{"compound": "clean (110) surface of tungsten in comparison with amorphous SiO2 bearing 4.1 OH per square nanometer", "system": "initial uptake of bis(cyclopentadienyl)dimethylhafnium after the inhibitor trimethoxy(propyl)silane (100 Pa; a layer with a one-molecule gap in each cell wherever it stays), precursor supplied at 10 Pa", "method": "transition-state theory on r2SCAN+rVV10 (no better than guessing on published processes)", "remark": "this method missed its lab check on sticking probabilities; first steps on ideal surfaces, not a film's selectivity; one patch of a glass that a learned potential made; the slab has a lower form; this approach missed its lab check on selectivity", "lg of the substrate-to-substrate uptake rate ratio, W(110) divided by SiO2, T = 150 °C": 0.0}